Calculated properties

With WC, we obtain for orthorhombic Co₂PtNi₄ (100) in No. 44 (5.1 Å slab) a total magnetic moment per atom of 1.01 Bohr magnetons per atom.

Calculations on the (100) surface of MnAuO3 in P21/m (4.4 Å film) with DFT-HSE06 (remark: not the ground state) yield a largest local magnetic moment (spin contribution) of 3.466 μ_B.

Calculations on β-RbCrCl₃ with DFT-r2SCAN (remark: not the ground state) yield a volume of 27.1 A^3/atom.

Calculations on a neutral Ni vacancy defect (site 2 of 3) in rhombohedral SrLa₂Ni₉ in No. 166 (36 atoms/cell) with HISS (remark: doubtful) yield a total spin magnetic moment of the cell of 8.211 μ_B.

Calculations on orthorhombic ordered Mg₀.₅Cd₀.₅S in No. 33 with DFT-r2SCAN yield a volume of 24.0 A^3/atom.

Calculations on hexagonal Zr₃RhPd₂Al₃ (10-10) in No. 189 (18.5 Å slab) with r2SCAN+rVV10 yield a work function of 3.80 eV.

Calculations on a substitutional Cd impurity at the Pd site (next to 3 Ni and 9 Pd) in rhombohedral Pd₅Ni in No. 155 (sublattice concentration 1/20) with r2SCAN-L yield an electronic DOS in a window of about ±0.4 eV centered on the Fermi energy of 1.410 states/eV per atom, a spin polarization near E_F of -35.56 %, a total spin magnetic moment of the cell of 8.524 μ_B and a largest local magnetic moment (spin contribution) of 1.026 μ_B.

Calculations on a substitutional Se impurity at the O site (next to 6 Ba) in rhombohedral Ba₃NiO₄ in No. 167 (sublattice concentration 1/16) with r2SCAN+rVV10 yield a total spin magnetic moment of the cell of 8 μ_B and a largest local magnetic moment (spin contribution) of 1.438 μ_B.

With DFT-r2SCAN, we obtain for tetragonal TiPd₂ in No. 139 an a-axis lattice constant of 3.251 Å and a c-axis length of 8.674 Å. When TiPd2 (I4/mmm) is measured, a = 3.24, c = 8.48 Å (MoSi2 type).

With DFT-r2SCAN, we obtain for the neutral B interstitial in hexagonal Hf₃ZrIn₃ in No. 176 (28 atoms/cell) an electronic DOS in a window of about ±0.4 eV centered on the Fermi energy of 0.625 states/eV per atom.

With DFT-HSE06, we obtain for a substitutional Ni impurity at the Cu site (site 2 of 2) in hexagonal Y₂Cu₂Te in No. 187 (sublattice concentration 1/12) a substitutional energy of -0.35 eV.

Calculations on trigonal SrMgZn₂Ge₂ in No. 164 with DFT-r2SCAN yield an electronic DOS in a window of about ±0.2 eV centered on the Fermi energy of 0.118 states/eV per atom.

Calculations on a substitutional Ge impurity at the Al site in AlSb (sublattice concentration 1/27) with mBEEF (remark: doubtful: it includes the strain energy of another functional's geometry) yield a substitutional energy of 1.43 eV.

Calculations on orthorhombic Cu₄Sn₃Bi in No. 25 with DFT-HSE06 yield a volume of 19.7 A^3/atom.

Calculations on a substitutional Pd impurity at the Pt site in rhombohedral PtB in No. 166 (sublattice concentration 1/14) with DFT-PBEsol yield an electronic DOS in a window of about ±0.4 eV centered on the Fermi energy of 0.219 states/eV per atom.

With r2SCAN+D3(BJ), we obtain for Br substituting for S (site 1 of 7) in Mo2V2S7Se in P1 (1 in 14) an a-axis lattice constant of 3.188 Å, a unit-cell parameter b of 5.546 Å, a c-axis length of 12.61 Å, a mean dopant-site bond length (CN = 3) of 2.543 Å and a volumetric strain based on volume per atom of 1.326 %.

With DFT-r2SCAN, we obtain for a (101) thin film of Ta₄PtNi (thickness: approx. 8 Å) a work function of 4.42 eV.

With r2SCAN+rVV10, we obtain for CaNiSi2 in P63/mmc an E_form of -0.61 eV per atom.

With DFT-PBEsol, we obtain for monoclinic ordered Cs₀.₄Na₀.₂Li₀.₄Br in No. 12 a conduction-band effective mass of 0.34 m₀.

Calculations on tetragonal Ta₄MoCr (110) in No. 123 (6.7 Å slab) with DFT-r2SCAN yield an electronic DOS in a window of about ±0.2 eV centered on the Fermi energy of 1.107 states/eV per atom.

Calculations on monoclinic ZrTiTe₃ (010) in No. 11 (7.6 Å slab) with DFT-HSE06 yield a theoretical E_gap of 0.35 eV.

Calculations on Li substituting for Cu (site 2 of 5) in Y2Cu7Al in P-4m2 (1 in 28) with DFT-r2SCAN yield a substitutional energy of 0.13 eV.

Calculations on a freestanding sheet of monoclinic VSnPt₂Se₈ in No. 12 (2-layer-thick film) with DFT-HSE06 yield a theoretical E_gap of 0.76 eV.

Calculations on Ta6Ru5Rh in C2/m with DFT-PBEsol (remark: without LO-TO splitting) yield a highest Γ-point phonon frequency of 234 cm⁻¹.

Calculations on tetragonal AgAl₆ in No. 139 with MACE-MPA-0 (machine-learned potential) yield a C44 of 22.76 GPa, a ν_VRH of 0.368, an aggregate compressional wave velocity V_P of 5.538 km s⁻¹, a shear sound speed (polycrystalline) of 2.533 km s⁻¹ and a Debye temperature Θ_D from the average sound velocity of 333.3 K.

With DFT-r2SCAN, we obtain for neutral antisite Bi on the Pd sublattice (site 5 of 5) in tetragonal Pd₁₄AuBi in No. 123 (32 atoms/cell) an average outward displacement of the defect's nearest neighbors of 0.046 Å and a largest atomic shift in the host crystal of 0.205 Å.

With SevenNet-0 (machine-learned potential), we obtain for orthorhombic FeNi₆ in No. 71 a G_H of 64.79 GPa, a VRH Young's modulus of 174.0 GPa, a ν_VRH of 0.343, an aggregate compressional wave velocity V_P of 5.509 km s⁻¹, a shear sound speed (polycrystalline) of 2.696 km s⁻¹ and a Debye temperature Θ_D from the average sound velocity of 407.1 K.

With DFT-HSE06, we obtain for rhombohedral Sc₂S₃ (10-10) in No. 167 (5.5 Å slab) a theoretical E_gap of 2.88 eV. When bulk Sc2S3 (Fddd) is measured, the band gap is 2.8 eV.

With DFT-r2SCAN, we obtain for the (10-10) surface of Mn2Rh3Sb in P-3m1 (11.3 Å film) an electronic DOS in a window of about ±0.2 eV centered on the Fermi energy of 0.407 states/eV per atom, a spin polarization near E_F of 6.51 % and a largest local magnetic moment (spin contribution) of 4.342 μ_B.

Calculations on trigonal RbCdInBr₆ in No. 149 with DFT-r2SCAN yield an E_form of -1.38 eV per atom.

Calculations on tetragonal Au₃Cu (100) in No. 139 (4.0 Å slab) with DFT-r2SCAN yield an average nearest-neighbor distance of 2.691 Å, a slab thickness between the outermost nuclei of 2.297 Å and a shortest interatomic distance of 2.658 Å.

Calculations on neutral antisite Sb on the Sc sublattice (11-fold site) in trigonal Sc₆IrSb₂ in No. 157 (27-atom cell, μ_i = μ_i(pure element)) with rev-vdW-DF2 (remark: doubtful: it includes the strain energy of another functional's geometry) yield a formation energy E_f of 0.72 eV.